Computed values

KLiNpF6 in P-31c
functional: DFT-r2SCAN
total magnetic moment per atom: 0.33 μB per atom